Calculated properties

compound & system & method & remark & bulk-referenced IP of the surface with the higher vacuum energy [eV] & IE from the bulk valence band edge (lower-E$_{vac}$ face) [eV] \\
\hline
a free-standing (100) film of 6 cation layers cut from monoclinic (P21/c) Hf0.5Zr0.5O2 & Hf and Zr in alternate planes, with 1 × (O added as a peroxide) on each face per 27 Å² cell & HSE06 on r²SCAN+rVV10 geometries & this method missed its lab check; the k-mesh can miss a band edge & 9.70 & 8.71 \\